DFT results

MACE-MPA-0+D3(BJ) (machine-learned potential) gives HgSbS3 [P-1] an E_f of -0.08 eV per atom.